{"compound": "strontium tetraborate", "space_group": "C2, monoclinic", "method": "G0W0@r2SCAN", "calculated excess of the least direct gap over the band gap by G0W0, before the exciton [eV]": 0.44}
{"compound": "ZrNbSi2", "space_group": "P21/c", "system": "no spin", "method": "r²SCAN", "density [g/cm³]": 5.94, "cohesive energy [eV/atom]": 5.96, "states at Fermi level [per eV per atom]": 0.337}
{"compound": "Mo3 O10 Pa1", "space_group": "P6mm, hexagonal", "method": "r2SCAN+U", "gain of the lowest order found, collinear or not, over the try's own [meV per magnetic atom]": 0.0, "gain of a non-collinear order with the crystal held [meV per magnetic atom]": 0.0, "gain of a non-collinear order over the lowest collinear one [meV per magnetic atom]": 0.0, "gain of a non-coplanar order over the lowest flat or collinear one [meV per magnetic atom]": 0.0, "lead of the lowest order, collinear or not, over parallel spins [meV per magnetic atom]": 0.0, "magnetisation with spins free to turn [T]": 0.19}
{"compound": "Cu4SnTe4", "space_group": "C2/m", "method": "r2SCAN+rVV10", "density [g/cm³]": 6.51, "energy above competing phases [meV/atom]": 42, "cohesive energy [eV/atom]": 3.43, "states at Fermi level [per eV per atom]": 0.27}
{"compound": "La1 O6 Ti1 V1", "space_group": "Cm, monoclinic", "method": "r²SCAN", "formation energy [eV per atom]": -3.2}
{"compound": "Nb2 O7 Si1", "space_group": "P4₂/mcm, tetragonal", "method": "r2SCAN+rVV10", "density [g/cm³]": 2.77, "energy above competing phases [meV/atom]": 90, "cohesive energy [eV/atom]": 6.71}
{"compound": "FeCo2Ni", "space_group": "P-3m1", "method": "r²SCAN", "volume [Å³ per atom]": 11}
{"compound": "Br2 Mo1 N1", "space_group": "Ama2, orthorhombic", "method": "a test of r2SCAN+U+rVV10's magnetic order (no splitting calculated)", "remark": "not an altermagnet, but too close in energy to one to be ranked", "mean altermagnetic splitting in HSE06 [eV]": 0.000}
{"compound": "LiMn2Pd3", "space_group": "Pmma", "method": "r²SCAN", "formation energy [eV per atom]": -0.5}
{"compound": "S4 Ti1 V3", "space_group": "P3̄m1, trigonal", "method": "r²SCAN", "net magnetic moment [μB per atom]": 0.0}
{"compound": "(100) BST50 surface", "space_group": "P4/mmm, tetragonal", "method": "r²SCAN", "surface energy [J/m²]": 1.2}
{"compound": "Cd1 Ge1 O3 Zn1", "space_group": "P2₁/c, monoclinic", "method": "r²SCAN", "density [g/cm³]": 5.59, "cohesive energy [eV/atom]": 3.84}
{"compound": "Ge5 Pt4", "space_group": "P2₁/m, monoclinic", "method": "r²SCAN", "volume [Å³ per atom]": 17}
{"compound": "lithium indium telluride", "space_group": "Pna2₁, orthorhombic", "method": "r2SCAN+rVV10", "formation energy [eV per atom]": -0.7}
{"compound": "(100) Ac5 Rh2 surface", "space_group": "C2/c, monoclinic", "method": "r²SCAN", "work function [eV]": 2.5}
{"compound": "rutile-type PdF2", "space_group": "P42/mnm", "method": "r²SCAN", "net magnetic moment [μB per atom]": 0.0}
{"compound": "FeAl", "space_group": "P4/mmm", "method": "r²SCAN", "gain of a spin spiral over the lowest collinear order [meV per magnetic atom]": 0.0, "twist of the spin spiral [° per nm]": 0, "angle from collinear of the spiral's nearest spins that turn [°]": 0.00, "share of a twist's cost that competing couplings take away [%]": 75}
{"compound": "C2 Cu4 Mn1 S2", "space_group": "P1̄, triclinic", "method": "r2SCAN+rVV10", "volume [Å³ per atom]": 14}
{"compound": "YSc5N6", "space_group": "C2/m", "method": "r²SCAN", "net magnetic moment [μB per atom]": 0.0}
{"compound": "AgV2O5", "space_group": "Pna21", "method": "r2SCAN+U", "remark": "the magnetic order is undecided", "net magnetic moment [μB per atom]": 0.1}
{"compound": "iron trifluoride", "space_group": "P4₂/mnm, tetragonal", "method": "r2SCAN+U", "calculated least direct gap [eV]": 4.02}
{"compound": "SrLaAl", "space_group": "P-4m2", "method": "r²SCAN", "remark": "the magnetic order is undecided", "net magnetic moment [μB per atom]": 0.1}
{"compound": "Pa2AlC2", "space_group": "I4/mmm", "method": "GGA-PBEsol", "formation energy [eV per atom]": -0.4}
{"compound": "Al1 Be1 C2 Sc1", "space_group": "P3m1, trigonal", "method": "diffusion Monte Carlo on cohesion (with LDA's fixed nodes)", "cohesive energy by diffusion Monte Carlo [eV per atom]": 5.67}